DFT results

r2SCAN gives Ca2TiNbN4 [P2/m] a Nb–N nearest-neighbor distance of 2.14 Å, a Ti–N nearest-neighbor distance of 2.15 Å and a Ca–N nearest-neighbor distance of 2.41 Å. r2SCAN+rVV10 gives BaAgTeCl [P4/nmm] an Ag–Te nearest-neighbor distance of 2.91 Å and a Ba–Cl nearest-neighbor distance of 3.07 Å. r2SCAN predicts that the Ca-Zn-Al compound Ca3Zn8Al [R3m] has a nearest-neighbour Zn–Zn distance of 2.65 Å, a Zn–Al nearest-neighbor distance of 2.98 Å and a Ca–Zn nearest-neighbor distance of 3.08 Å. r2SCAN gives the Cu-Au-Ga compound Cu4Au2Ga [Cmmm] a nearest-neighbour Cu–Cu distance of 2.51 Å, a Cu–Ga nearest-neighbor distance of 2.54 Å and a Cu–Au nearest-neighbor distance of 2.61 Å. r2SCAN predicts that Ti6NiP2 (titanium nickel phosphide) [P-62m] has a Ti–Ni nearest-neighbor distance of 2.40 Å and a Ti–P nearest-neighbor distance of 2.57 Å. r2SCAN gives BaCo2Ge2 (barium cobalt germanide) [I4/mmm] a Co–Ge nearest-neighbor distance of 2.34 Å and a Ba–Ge nearest-neighbor distance of 3.45 Å. r2SCAN gives CsAgC2 (cesium silver carbide) [P42/mmc] a nearest-neighbour C–C distance of 1.24 Å, an Ag–C nearest-neighbor distance of 2.02 Å and a Cs–C nearest-neighbor distance of 3.47 Å. r2SCAN+U predicts that Tl3UCl7 (thallium uranium chloride) [P1] has a U–Cl nearest-neighbor distance of 2.63 Å and a Tl–Cl nearest-neighbor distance of 2.97 Å. r2SCAN+rVV10 gives Cs2ZnCrS4 (cesium zinc chromium sulfide) [Fddd] a Cr–S nearest-neighbor distance of 2.19 Å, a Zn–S nearest-neighbor distance of 2.32 Å and a Cs–S nearest-neighbor distance of 3.54 Å. r2SCAN gives Hf2V4Ge3C3 [C2/c] a V–C nearest-neighbor distance of 2.04 Å, a Hf–C nearest-neighbor distance of 2.24 Å and a V–Ge nearest-neighbor distance of 2.66 Å. r2SCAN+U gives TlNpF5 (thallium neptunium fluoride) [Immm] a Np–F nearest-neighbor distance of 2.12 Å and a Tl–F nearest-neighbor distance of 2.71 Å. r2SCAN predicts that MgZr2TaN4 (magnesium zirconium tantalum nitride) [P2/m] has a Mg–N nearest-neighbor distance of 2.18 Å, a Ta–N nearest-neighbor distance of 2.18 Å and a Zr–N nearest-neighbor distance of 2.25 Å. r2SCAN gives the Sc-Mo compound ScMo2 [P63/mmc] a nearest-neighbour Mo–Mo distance of 2.63 Å and a Sc–Mo nearest-neighbor distance of 3.08 Å. r2SCAN gives Y2Au6In [C2/m] a nearest-neighbour Au–Au distance of 2.85 Å, an Au–In nearest-neighbor distance of 2.94 Å and an Y–Au nearest-neighbor distance of 2.98 Å. r2SCAN predicts that Ni2Rh2GeSi [P4mm] has a Ni–Si nearest-neighbor distance of 2.32 Å, a Rh–Si nearest-neighbor distance of 2.34 Å, a Ni–Ge nearest-neighbor distance of 2.38 Å and a Rh–Ge nearest-neighbor distance of 2.43 Å. r2SCAN predicts that the Sr-Au compound Sr6Au5 [Immm] has a Sr–Au nearest-neighbor distance of 3.27 Å.